Computed values

21R-carborundum, uniaxial [1-100] strain of +1.2% by r2SCAN => mean strain normal to the load axis -0.160 %
AgGaO2 (silver gallate) in I-42d, uniaxial [110] strain of +1.2% by HSE06 => mean strain normal to the load axis -0.524 %
TiSiC2 in P-4m2, uniaxial [001] strain of +1% by r2SCAN => mean strain normal to the load axis -0.313 %
HfTiO4 (hafnium titanate) in I4_1md, uniaxial [001] strain of +2.4% by HSE06 => mean strain normal to the load axis -0.786 %
Hf4ZrS9Te in P3m1, uniaxial [11-20] strain of +3% by r2SCAN+D3(BJ) => mean strain normal to the load axis -0.578 %
chalcopyrite MgSnP2, uniaxial [110] strain of +2.4% by r2SCAN => mean strain normal to the load axis -0.738 %
Mo2Ag2Cu in I4mm, uniaxial [001] strain of +1.6% by r2SCAN => mean strain normal to the load axis -0.519 %
1T-titanium disulphide in P-3m1, uniaxial [11-20] strain of -2% by r2SCAN+D3(BJ) => mean strain normal to the load axis 0.379 %
Mg2CoSn in P6_3/mmc, uniaxial [11-20] strain of -2% by r2SCAN => mean strain normal to the load axis 0.660 %
Na2LiRhCl6 in R3, uniaxial [0001] strain of -0.8% by r2SCAN => mean strain normal to the load axis 0.125 %
TiWS2Te2 in P-6m2, +2% uniaxial strain along [11-20] by r2SCAN+rVV10 => mean strain normal to the load axis -0.427 %
CaAuAs in P-6m2, uniaxial [1-100] strain of +1.5% by r2SCAN => mean strain normal to the load axis -0.505 %
Al3NPAs in P3m1, uniaxial [1-100] strain of +1% by r2SCAN => mean strain normal to the load axis -0.313 %
InGa4As2Sb3 in R3m, uniaxial [0001] strain of +0.75% by r2SCAN => mean strain normal to the load axis -0.142 %
tellurobismuthite (dibismuth tritelluride), uniaxial [1-100] strain of -3.6% by r2SCAN+D3(BJ) => mean strain normal to the load axis 1.245 %
In3AlO6 in P-6m2, -0.8% uniaxial strain along [11-20] by HSE06 => mean strain normal to the load axis 0.298 %